Calculated properties

formula; symmetry; case; theory; remark; result
ordered Sn₀.₅Si₀.₅O₂; No. 65; -; PBEsol; -; hole mass (harmonic mean over directions) 1.339 m_e
LaCuPb; No. 194; -; PET-OMat-S (machine-learned potential); -; volume 25.8 Å³/atom
Rb2PtCl4; P4/mmm; -; PBE; -; "elastic constant C33 20.72 GPa; elastic constant C44 6.07 GPa; Poisson's ratio (Hill average) 0.252; longitudinal speed of sound in a polycrystal 2.364 km/s; transverse speed of sound in a polycrystal 1.361 km/s; elastic Debye temperature 138.0 K"
B₄N₃P; No. 8; -; PBEsol; -; hole mass (harmonic mean over directions) 0.339 m_e
Ce₂Zn₁₇; No. 166; -; PBE; -; formation energy -0.22 eV/atom
MoSi₂; No. 225; -; PET-OMAD-S (machine-learned potential); -; energy relative to the P6222 structure 794.0 meV/atom
Sn₃PtS₇Se; No. 160; uniaxially strained by -0.5% along [0001]; PET-OMAD-S (machine-learned potential); -; volume 22.8 Å³/atom
ordered TiSe₀.₅Te₁.₅; -; free-standing 2D crystal, in the unit cell of Mo₂SeTe₃; PBE; -; "mean distance to the nearest neighbour 2.642 Å; height between the outermost atoms 3.833 Å; mean distance from the Ti site to its 6 nearest neighbours 2.717 Å"
spinel CdAl₂O₄; No. 227; -; revPBE; without LO-TO splitting; highest zone-center phonon frequency 735 cm-1
BaPbSn2O6; I4mm; -; LDA; doubtful: it includes the strain energy of another functional's geometry; formation energy -2.13 eV/atom
ZrGe₂SiO₈; No. 65; (001)-plane biaxial strain: +0.8%; revPBE; -; volume 10.6 Å³/atom
CdHgTe2; P3m1; +0.5% biaxial strain in the (0001) plane; LDA; -; lowest optical phonon at the zone centre (negative if imaginary) 22.55 cm⁻¹
WSe₂; -; free-standing 2D crystal; PBE0@PBE; -; ionization energy 5.71 eV
MgZn₃Cd₂O₆; No. 8; (100)-plane biaxial strain: -2%; PW91; -; mean electron effective mass 0.14 m_e
Ag₂Nb₃S₆Te; No. 38; -; r2SCAN; -; "lattice constant a 8.222 Å; lattice constant b 9.973 Å; lattice constant c 5.771 Å; density 5.716 g/cm³; mean distance to the nearest neighbour 2.493 Å; shortest distance from Ag to its first shell of neighbours 2.555 Å"
In₅N₂P₂As; No. 119; (001)-plane biaxial strain: +1%; PBEsol; -; volume 21.6 Å³/atom